Computed values

- pristine Mo(110), tricarbonyl(cycloheptatriene)molybdenum adsorbed on a full inhibitor layer of pyridine (bound by pyridine → C5H4N* + ½ H2; 4.6 per nm²), less one molecule per cell,, lateral cell area: 1.54 nm²: transition-state theory on r2SCAN+rVV10 (remark: not checked against measurements; with estimated vibrations) Arrhenius activation energy of molecular desorption (250 °C) 0.73 eV, log10 of the prefactor of molecular desorption in s⁻¹ (250 °C) 17.9, log10 of the rate constant of molecular desorption in s⁻¹ (150 °C) 9.2, log10 of the rate constant of molecular desorption in s⁻¹ (250 °C) 10.9, log10 of the rate constant of molecular desorption in s⁻¹ (350 °C) 12.0